{"formula": "α-Ga2O3:Ta (R-3c) with 1.56% of Ga replaced by Ta (6.5 × 10^20 cm^-3)", "case": "periodic array of neutral dopants, at the undoped r2SCAN lattice, site symmetry 1, no spin-orbit coupling", "xc": "r²SCAN", "remark": "not checked against measurements; another form is close in energy, and other methods may prefer it", "Ta character of the CBM [%]": 0.3, "minority-spin CBM minus majority-spin CBM [eV]": 0.008}